Calculated properties

When Ru at the Σ7 (321) symmetric tilt boundary with a [$\bar{1}$11] tilt axis in fcc copper (boundary loaded with 1.05 solute atoms per nm²) is calculated with RPBE (remark: the same calculation in r2SCAN missed its lab check), the energy change on moving the solute from its most stable bulk Cu site to the most stable segregation site (negative if bound) is -0.03 eV.

We ran DFT-PBEsol on P diffusion along the coincidence interface of Cu(111) with Ta-terminated WC-type TaN(0001) (matched at 4:3 surface cells, rotated by 30°, TaN strained by -0.6% and -0.6%) (remark: the same calculation in r2SCAN missed its lab check; an idealized interface) and found that its solute segregation energy from the preferred site in bulk copper (negative for binding) is -0.75 eV.

When Pd diffusion along the coincidence interface of Cu(111) with β-Si3N4(0001) (matched at 9:1 surface cells, rotated by 0°, Si3N4 strained by -0.3% and -0.3%) is calculated with RPBE (remark: the same calculation in r2SCAN missed its lab check; an idealized interface), the solute segregation energy from the preferred site in bulk copper (negative for binding) is -0.12 eV.

We ran DFT-r2SCAN on Cl diffusion along the coincidence interface of Cu(111) with Ru(0001) (matched at 13:12 surface cells, rotated by 16.1°, Ru strained by -2.7% and -2.7%) (remark: this method missed its lab check; an idealized interface) and found that its solute segregation energy from the preferred site in bulk copper (negative for binding) is -0.52 eV.